formula  space group  system  theory  surface energy [J/m2]
scandium rhodium telluride (ScRhTe)  P63mc, No. 186  (10-10) surface plane  r²SCAN  0.94